Computed values

formula; symmetry; theory; minimum direct energy gap less the fundamental gap with the dielectric-dependent hybrid DD-r²SCANH [eV]
rocksalt BaO; Fm3̄m; DD-r²SCANH with spin-orbit coupling; 0.00